First-principles data

When Pb₃ZrTi₂O₉ [Cm] is calculated with PBEsol0, the calculated band gap Eg is 4.08 eV.

We ran DFT-PBE on PdCo2Ni [Pmm2] and found that its calculated band gap Eg is 0.00 eV.

When Li₈WO₆ [R-3] is calculated with DFT-PBEsol, the calculated band gap Eg is 0.00 eV.

We ran hybrid DFT (HSE06) on Pb₃CdTe₄ [P4/mmm] (remark: doubtful: the gap is so narrow that the bands may be crossed or inverted) and found that its calculated band gap Eg is 0.10 eV.